When Hf2 S1 Se5 Zr1 [#8] is calculated with vdW-DF2 (remark: doubtful: it includes the strain energy of another functional's geometry), the mixing energy relative to Hf$_{2}$ZrS$_{6}$ and Hf$_{2}$ZrSe$_{6}$ in the Cm structure is 2.825 meV/atom.